DFT results

## HfGeO4 (I41/a), (001) surface, 7.9 Å film
PBEsol results
calculated minimum direct band gap: 3.706 eV